Calculated properties

- Cu3Al4 (C2/m), Ga substituting for Al (next to 5 Al and 7 Cu), 1 in 20: PBE lattice parameter a 8.738 Å, b 2.874 Å, cell parameter along the c axis 7.954 Å, avg. dopant–NN distance (12 neighbors) 2.745 Å, relative change in volume per atom 0.173 %
- indium(III) arsenide, germanium incorporated on the arsenic sublattice, 1 of 16 replaced: PBE lattice parameter a 6.192 Å, avg. dopant–NN distance (4 neighbors) 2.648 Å, relative change in volume per atom 0.103 %
- chalcopyrite copper gallium disulfide, neutral copper vacancy, supercell size: 32 atoms: r2SCAN average displacement of first-nearest-neighbor atoms away from the defect site -0.067 Å, max. displacement of host atoms 0.075 Å
- beta-GaSe (P63/mmc), sheet, 3 layers: MACE-MPA-0+D3(BJ) (machine-learned potential) cleaving energy 0.34 J/m^2
- silicon dioxide (P-1, no. 2), gallium incorporated on the silicon sublattice (site 1 of 2), 1 of 12 replaced: PBE calculated largest gap near EF 5.140 eV, calculated occupied-unoccupied gap 0.000 eV [experiment: undoped SiO2 (quartz, P3121): band gap = 9.0 eV (approximate)]
- vanadium nickel silicide VNiSi (F-43m, no. 216), tantalum incorporated on the vanadium sublattice, 1 of 8 replaced: PBE (remark: doubtful) density of electronic states g(E) within roughly 0.4 eV on either side of the Fermi level 0.926 states/eV per atom, spin polarization near EF 69.91 %
- NiAs-type chromium monoantimonide: PBEsol total magnetic moment per atom 1.40 Bohr magnetons per atom
- TiMoWReS8 (Pmm2, no. 25): optB88-vdW density of electronic states g(E) within roughly 0.4 eV on either side of the Fermi level 0.424 states/eV per atom
- M'-yttrium orthotantalate (P2/c, no. 13), neutral antisite yttrium on the tantalum sublattice, supercell size: 24 atoms, reference: pure elements: LAK (remark: doubtful: it includes the strain energy of another functional's geometry) defect formation energy 5.33 eV
- Mn-Fe-Al compound MnFe2Al (Immm, no. 71), +0.75% biaxial strain in the (100) plane ({110} of the parent cubic lattice): r2SCAN (remark: doubtful: the moment doesn't fit the electron count, so bands are partly filled on this k-mesh) largest on-site spin moment 3.248 μB
- hafnium niobium nitride HfNbN2 (P3m1, no. 156), tantalum incorporated on the hafnium sublattice, 1 of 9 replaced: RPBE density of electronic states g(E) within roughly 0.4 eV on either side of the Fermi level 0.332 states/eV per atom
- In3Ga2P3As2 (Cm, no. 8), neutral gallium vacancy (next to 3 As and 1 P), supercell size: 30 atoms, reference: pure elements: PBEsol (remark: doubtful) defect formation energy 3.48 eV
- strontium tin sulfide Sr2SnS4 (Ama2, no. 40), neutral strontium vacancy (7-fold site), supercell size: 28 atoms, reference: pure elements: WC (remark: doubtful: it includes the strain energy of another functional's geometry) defect formation energy 6.03 eV
- Hf2Ti6CN7 (I4/mmm, no. 139): LDA density of electronic states g(E) within roughly 0.4 eV on either side of the Fermi level 0.371 states/eV per atom
- In2AlP2Sb(010) slab (Imm2, no. 44), t_film = 10.6 Å: PBEsol conduction band minimum below the vacuum level 4.31 eV
- V2Mn (P-3m1): LDA density of electronic states g(E) within roughly 0.4 eV on either side of the Fermi level 0.837 states/eV per atom
- cadmium mercury chloride Cd2HgCl6, neutral cadmium vacancy in a sheet, supercell size: 27 atoms: PBEsol IP 7.85 eV
- cesium copper arsenide CsCu4As3 (P4/mmm, no. 123), tin incorporated on the arsenic sublattice (8-fold site), 1 of 12 replaced: r²SCAN+D3(BJ) density of electronic states g(E) within roughly 0.4 eV on either side of the Fermi level 0.443 states/eV per atom
- molybdenum gallium arsenide MoGaAs (I4mm, no. 107), (100) face, t_film = 8.2 Å: r2SCAN (remark: doubtful: it includes the strain energy of another functional's geometry) surface energy σ 1.89 J/m^2
- Au3MgZn2 (P-3m1): SevenNet-l3i5 (machine-learned potential) average volume per atom 16.9 Å^3/atom
- Zn2PBr (R3m, no. 160), arsenic incorporated on the phosphorus sublattice, +1% biaxial strain in the (0001) plane (indexed on the ordered cell), 1 in 7: PBE energy of substitution 0.20 eV
- tantalum tungsten molybdenum sulfide TaW2MoS8 (Pmm2, no. 25), bismuth incorporated on the tungsten sublattice (site 1 of 2), 1 of 4 replaced: PBE density of electronic states g(E) within roughly 0.4 eV on either side of the Fermi level 0.190 states/eV per atom
- Ga6Te2SeS3, 2D form: r2SCAN ω_max(Γ) of the simulation cell 329.7 cm-1
- magnesium cadmium zinc sulfide MgCdZn2S4 (P3m1, no. 156), neutral sulfur vacancy (next to 1 Cd and 3 Zn), supercell size: 32 atoms: PBE average displacement of first-nearest-neighbor atoms away from the defect site -0.109 Å, max. displacement of host atoms 0.853 Å